First-principles data

Formula & Case & Theory & Remark & Result \\
\hline
bare, unpassivated (10-10) GaN & surface N atom (bonded to H and 3 Ga; level with the adsorbate-free surface's top heavy atom) beside reacted HCl (split into Cl (on Ga) and H (on N)), at a coverage of 1.01/nm² & r2SCAN+rVV10 & other products may be lower & d(N–H) 1.02 Å; shortest N–Ga bond length 1.93 Å; max. N-Ga bond distance 1.95 Å \\
bare (10-10)-oriented β-Si3N4 surface & N atom (in C6H6N; bonded to H and C, and to Si of the surface) of reacted aniline (split into C6H6N (on Si) and H (on N)), at a coverage of 0.76/nm² & r2SCAN+rVV10 & other products may be lower & d(N–H) 1.02 Å; d(N–C) 1.39 Å; length of the N-Si bond to the substrate 1.78 Å; perpendicular height above the outermost heavy atom of the adsorbate-free substrate 2.2 Å \\